Calculations on NbBBi (space group Cmcm) with r²SCAN yield a G of 26 GPa and a Young's modulus of 67 GPa.